PBEsol ΔSCF on r2SCAN+rVV10 geometries run on fluorinated monoclinic HfO2(-111) surface (18.3 F/nm²), surface Hf atom (bonded to 5 F and 3 O; 2.1 Å below the adsorbate-free surface's top heavy atom) beside reacted HfI4 (split into HfI3 (on F) and I (on Hf)), surface concentration Γ = 0.76 nm⁻² (remark: its lab check passed, but had no case like this; the surface is metastable, as it has a lower form; its calibration, in a metal, may not carry over; other products may be lower; less sure for a transition metal in a compound) finished: core-level Hf 4f7/2 binding energy (from the vacuum level of the adsorbate-free surface, calibrated to one measured line) = 23.69 eV